α-cristobalite SiO2(101) with 4.9 single silanols per nm², F atom (bonded to B; F-B 1.37 Å; one of 2 alike) of intact adsorbed BF3, coverage 0.61 per nm² by PBEsol ΔSCF on r²SCAN+rVV10 geometries (remark: not checked against measurements) → core-level F 1s binding-energy shift (relative to F bonded to B in gaseous BF3) -2.52 eV
hydroxylated monoclinic HfO2(-111), with 2.3 terminal OH and 2.3 bridging OH per nm², F atom (bonded to Si; one of 2 alike) of intact adsorbed SiF4, coverage 0.76 per nm² by PBEsol ΔSCF on r²SCAN+rVV10 geometries (remark: not checked against measurements) → core-level F 1s binding-energy shift (relative to F bonded to Si in gaseous SiF4) -4.01 eV